We ran r²SCAN with semicore states on an O atom (bonded to 1 Ga and 2 Zn at 1.83 to 1.96 Å) in amorphous InGaZnO₄ with a low mass density of 5.24 g cm⁻³ (defect-free quenched configuration #8) (remark: such values missed their lab check; a learned potential made the glass) and found that its quadrupole coupling C_Q of ¹⁷O is 4.76 MHz.